{"formula": "Li3Fe2V3O8", "sg": "P-1, triclinic", "xc": "r²SCAN+U", "net spin moment [μ_B/atom]": 0.1}
{"formula": "La(OH)Se·2H2O", "sg": "Amm2", "xc": "r²SCAN+rVV10", "net spin moment [μ_B/atom]": 0.0}
{"formula": "Pb2InBr4Cl", "sg": "I4/mcm, tetragonal", "xc": "r²SCAN+rVV10", "net spin moment [μ_B/atom]": 0.0}
{"formula": "Cs2La3SbTe4", "sg": "R-3m, rhombohedral", "xc": "r²SCAN+rVV10", "net spin moment [μ_B/atom]": 0.0}